Calculated properties

When ordered Mg$_{0.5}$Zn$_{0.5}$Se(11$\bar{2}$0) (P3m1, No. 156) (8.3 Å slab) is calculated with PBE, the surface energy σ is 0.34 J m-2.